Calculated properties

| formula | space group | case | method | remark | result |
|---|---|---|---|---|---|
| Ge2Si | C2 | (100) surface, 8.3 Å film, hydrogen-capped | HISS | - | electron affinity χ 3.04 eV |
| GeSb4Se7 | P-3m1, no. 164 | Br_Se (site 3 of 4), 1 in 28 | DFT (r2SCAN) | doubtful: it includes the strain energy of another functional's geometry | substitution energy E_sub 0.19 eV |
| MgSc2Se | R-3m, no. 166 | - | DFT (PBEsol) | - | atomic volume 22.3 Å³ per atom |
| InSb2Se3 | P-3m1, no. 164 | neutral V_Sb (3-fold site), 48-atom cell, from the pure elements | MS1 | doubtful: it includes the strain energy of another functional's geometry | energy of formation 1.41 eV |
| TaPt | P4/nmm, no. 129 | (110) face, 9.4 Å film | DFT (r2SCAN) | - | electronic DOS in a window of about ±0.2 eV centered on the Fermi energy 0.743 states/eV per atom |
| Au8Ag | I4/mmm, no. 139 | (110) face, 12.2 Å film | DFT (PBEsol) | - | specific surface energy 1.18 J m-2 |
| Mn4RhCo3 | I4/mmm | (100) surface, 8.1 Å film | r2SCAN+rVV10 | - | vacuum work function 4.42 eV |
| ScInAl | P-6m2, no. 187 | (11-20) face, 11.6 Å film | N12 | - | electronic DOS in a window of about ±0.2 eV centered on the Fermi energy 0.597 states/eV per atom |
| Pd5Zn2Al | I4/mmm, no. 139 | (100) face, 8.0 Å film | DFT (r2SCAN) | - | mean nearest-neighbour distance 2.573 angstrom; film thickness t from the outermost nuclear positions 6.284 angstrom; separation of the closest pair of atoms 2.515 angstrom |
| KMnSbCl6 | P312, no. 149 | neutral H_i, 27-atom cell | HLE16 | - | cell spin magnetic moment 16 Bohr magnetons; largest atomic spin magnetic moment 4.728 Bohr magnetons |
| ScHf4N4 | I4/m | (001) surface, 4.5 Å film | DFT (PBEsol) | - | electronic DOS in a window of about ±0.2 eV centered on the Fermi energy 0.383 states/eV per atom |
| Be2SnSiSbAs3 | P1, no. 1 | - | hybrid DFT (HSE06) | - | ΔEf -0.19 eV per atom |
| Hf6AlN | R-3, no. 148 | - | PET-OMAD-S (machine-learned potential) | - | atomic volume 18.7 Å³ per atom |
| LiLa2FeO6 | R-3, no. 148 | Ti_La, 1 in 8 | DFT (r2SCAN) | not the ground state | theoretical gap between the highest occupied and lowest unoccupied levels 0.109 eV |
| RbZnAuTe2 | Cmme, no. 67 | - | DFT (r2SCAN) | - | ΔEf -0.67 eV per atom |
| Ru4Co3NiAl8 | I4/mmm, no. 139 | - | DFT (PBEsol) | - | theoretical band gap 0.00 eV |
| NiCu4Al5 | P4/mmm, no. 123 | - | r2SCAN+rVV10 | - | electronic DOS in a window of about ±0.2 eV centered on the Fermi energy 0.209 states/eV per atom |
| Ba2TiS3Se | Immm, no. 71 | (010) face, 12.2 Å film | optB88-vdW | - | electron affinity χ 4.08 eV |
| Cu8P | I4/mmm, no. 139 | (100) face, 3.8 Å film | vdW-DF2 | - | electronic DOS in a window of about ±0.2 eV centered on the Fermi energy 0.404 states/eV per atom |
| LaPd4Ga | Cmmm | - | MACE-MPA-0 (machine-learned potential) | - | modulus of rigidity (Hill average) 38.37 GPa; Young's modulus (Voigt–Reuss–Hill average) 103.5 GPa; VRH Poisson's ratio 0.349 |
| Ba3Ag2Sn2 | C2/m, no. 12 | (001) face, 7.8 Å film | hybrid DFT (HSE06) | doubtful: it includes the strain energy of another functional's geometry | specific surface energy 0.61 J m-2 |
| Cr3Si-type Nb3Si | - | Cd_Nb, 1 in 24 | BEEF-vdW | doubtful: it includes the strain energy of another functional's geometry | substitution energy E_sub 1.25 eV |
| BiBO3 | P2_1/c, no. 14 | Sb_Bi, 1 in 8 | hybrid DFT (HSE06) | - | substitution energy E_sub 0.08 eV |
| WReS2Se2 | Cm, no. 8 | sheet, 2 layers | rev-vdW-DF2 | doubtful | vacuum work function 4.34 eV |